First-principles data

With DFT (r2SCAN), we obtain for olivine Fe₂SiS₄ a bulk modulus of 70 GPa.
With DFT (r2SCAN), we obtain for intermetallic Mn₂VAl (Fm3̄m) a bulk modulus of 106 GPa.
With DFT (r2SCAN), we obtain for PtSnO4 (P2/m) a bulk modulus of 214 GPa.
With DFT (r2SCAN), we obtain for the yttrium cobalt boride YCo₃B₂ (P6/mmm) a bulk modulus of 206 GPa.